According to CHGNet 0.3.0 (machine-learned potential), GaAl3N4 (P-43m) (at 4 GPa) has a lowest zone-center optical phonon frequency (negative if imaginary) of 213.7 1/cm.
According to GGA-PBEsol, palladium ditelluride (PdTe2) (No. 164) ((0001)-plane biaxial strain: +2.4%) has a lowest zone-center optical phonon frequency (negative if imaginary) of 71.31 1/cm.
According to GGA-PBEsol, Hf2N2O (No. 139) has a lowest zone-center optical phonon frequency (negative if imaginary) of 170.7 1/cm, an ε∞ (isotropic average) of 5.413, a polarization-averaged long-wavelength refractive index of 2.326 and a refractive index difference ne − no of -0.437.
At the MACE-MPA-0 (machine-learned potential) level, W2PtAl5 (No. 123) shows a lowest zone-center optical phonon frequency (negative if imaginary) of -48.52 1/cm.
At the GGA-PBEsol level, tetragonal lanthanum oxide fluoride (ε_[110] = -3.6%, uniaxial) shows a lowest zone-center optical phonon frequency (negative if imaginary) of 121.4 1/cm, an ε∞ (isotropic average) of 3.664 and a polarization-averaged long-wavelength refractive index of 1.914.
According to SevenNet-l3i5 (machine-learned potential), Pb3Zr2HfO9 (No. 38) has a lowest zone-center optical phonon frequency (negative if imaginary) of -64.39 1/cm.
At the PET-OMAD-S (machine-learned potential) level, HfZrRe2Si2 (Amm2) shows a lowest zone-center optical phonon frequency (negative if imaginary) of 83.59 1/cm.
According to rev-vdW-DF2, boron nitride (BN) (No. 42) (ε_[010] = -1%, uniaxial) has a lowest zone-center optical phonon frequency (negative if imaginary) of 742.4 1/cm.